Calculated properties

SrCaAu4O8 [I-4]
functional: LDA (VWN)
remark: doubtful: it includes the strain energy of another functional's geometry
excess enthalpy over a mechanical mixture of I41/a SrAu2O4 and I41/a CaAu2O4: 3.271 meV atom⁻¹